compound	theory	remark	result
Si₀.₅₃Al₀.₃₅P₀.₁₂O₁.₈₉ glass	r2SCAN+rVV10	a learned potential made the glass	density 2.498 g/cm³; Young's modulus 80.1 GPa; mean coordination of the cations 4.08; mean bond length 1.665 Å; formation energy -2.94 eV/atom
Pb₀.₄₄La₀.₂₉Te₀.₂₇O₁.₄₂ glass	r2SCAN+rVV10	a learned potential made the glass	density 6.595 g/cm³; Young's modulus 33.1 GPa; mean coordination of the cations 4.83; mean bond length 2.328 Å; formation energy -1.97 eV/atom
Zn₀.₅₅Al₀.₂₃Sn₀.₁₅Ga₀.₀₇O₁.₃ glass	r2SCAN+rVV10	a learned potential made the glass	density 5.199 g/cm³; Young's modulus 112 GPa; mean coordination of the cations 4.57; mean bond length 1.957 Å; formation energy -2.04 eV/atom
Fe₀.₈₂B₀.₀₈P₀.₁ glass	r2SCAN	a learned potential made the glass	density 7.235 g/cm³; mean coordination 12.2; mean bond length 2.538 Å; formation energy -0.0241 eV/atom
Ge₀.₁₂Sb₀.₂₁Se₀.₁₃S₀.₅₄ glass	r2SCAN+rVV10	a learned potential made the glass	density 3.705 g/cm³; Young's modulus 19.2 GPa; mean coordination 2.54; mean bond length 2.394 Å; formation energy -0.194 eV/atom
Si₀.₆₄B₀.₂₄Al₀.₀₇Mg₀.₀₅O₁.₇₉ glass	r2SCAN+rVV10	a learned potential made the glass	density 2.168 g/cm³; Young's modulus 53.0 GPa; mean coordination of the cations 3.79; mean bond length 1.610 Å; formation energy -2.87 eV/atom
zirconium hafnium oxynitride glass (Hf/(Zr+Hf) = 0.38, N/(N+O) = 0.2)	r2SCAN+rVV10	a learned potential made the glass	density 7.162 g/cm³; Young's modulus 145 GPa; mean coordination of the cations 6.23; mean bond length 2.135 Å; formation energy -3.25 eV/atom
amorphous Zr90Sr10 oxide	r2SCAN+rVV10	a learned potential made the glass	density 5.317 g/cm³; Young's modulus 132 GPa; mean coordination of the cations 6.45; mean bond length 2.180 Å; formation energy -3.65 eV/atom
amorphous Co75B13P12	r2SCAN	a learned potential made the glass	density 8.054 g/cm³; mean coordination 11.9; mean bond length 2.424 Å; formation energy -0.0562 eV/atom
amorphous Ti44Hf31La25 oxide	r2SCAN+rVV10	a learned potential made the glass	density 6.348 g/cm³; Young's modulus 113 GPa; mean coordination of the cations 6.32; mean bond length 2.172 Å; formation energy -3.59 eV/atom
amorphous Si68B20P12 oxide	r2SCAN+rVV10	a learned potential made the glass	density 2.218 g/cm³; Young's modulus 62.6 GPa; mean coordination of the cations 3.83; mean bond length 1.572 Å; formation energy -2.79 eV/atom
amorphous Hf54La24Al11Ti11 oxide	r2SCAN+rVV10	a learned potential made the glass	density 7.480 g/cm³; Young's modulus 115 GPa; mean coordination of the cations 6.20; mean bond length 2.173 Å; formation energy -3.66 eV/atom